DFT results

quartz (silicon(IV) oxide) (space group P3_221, #154), defect pair of Ga incorporated on the Si sublattice and K in an interstitial position, in its lowest form at each charge; r²SCAN (remark: depends on the cell's size; not checked against measurements); P_min (q = 0), lowest principal value of the elastic dipole tensor Pij (P > 0 for expansion) 7.1 eV; middle principal value of the elastic dipole tensor Pij at q = 0 (positive = expands the crystal) 9.0 eV; largest principal value of the elastic dipole tensor in charge state 0 (positive for lattice expansion) 15.7 eV